Computed values

According to LDA, tetragonal Ca₂PoTe (P4/mmm, #123) has a mixing enthalpy with respect to Fm3̄m CaPo and Fm3̄m CaTe of 6.020 meV per atom.